Sn2PbTe3 (C2/m) was studied in LDA (remark: doubtful: the gap is so narrow that the bands may be crossed or inverted), where its calculated band gap equals 0.04 eV. Within r2SCAN, the (001) surface plane of scheelite-type PbWO4 (I41/a) (9.0 Å film) is found to have an electron affinity of 3.76 eV.